{"compound": "TaTi3Se8", "space_group": "P-3m1", "method": "GGA-PBE", "remark": "doubtful: it includes the strain energy of another functional's geometry", "ΔEf [eV/atom]": -1.02}
{"compound": "PZT 50/50", "space_group": "P4/mcc", "method": "GGA-PBEsol", "ΔEf [eV/atom]": -2.47}
{"compound": "zirconium germanate", "space_group": "P-4m2", "method": "r²SCAN", "remark": "doubtful: it includes the strain energy of another functional's geometry", "ΔEf [eV/atom]": -2.54}
{"compound": "GeMn4O7", "space_group": "P63", "method": "PBE+U", "ΔEf [eV/atom]": -2.04}